Calculated properties

Task: estimate the rev-vdW-DF2 result for NbSSe [No. 186] (at 1 GPa).
Answer: V/N 20.3 Å³/atom

Q: What does DFT (PBE) give for Hf<sub>2</sub>ZrAl [No. 25]?
A: The density of electronic states g(E) within roughly 0.2 eV on either side of the Fermi level is 0.902 states/eV per atom and the mean magnitude of the group velocity on the Fermi surface is 2.588 10⁵ m/s.

Q: What does optB86b-vdW give for NbWIr<sub>6</sub> [No. 187] (-2% uniaxial strain along [0001])?
A: The density of electronic states g(E) within roughly 0.2 eV on either side of the Fermi level is 0.427 states/eV per atom.

Task: estimate the DFT (PBEsol) result for HoOs2Sn2 [I4/mmm].
Answer: total magnetic moment per atom 0.72 μB per atom